Computed values

Crystal; System; Theory; Remark; ¹⁷O quadrupolar coupling constant C_Q [MHz]
low-density non-crystalline InGaZnO4 (mass density 4.75 g/cm³); O atom (bonded to 1 Ga and 2 Zn at 1.81 to 1.98 Å), defect-free, quenched sample 1; r²SCAN with semicore states; "such values missed their lab check; a learned potential made the glass"; 5.22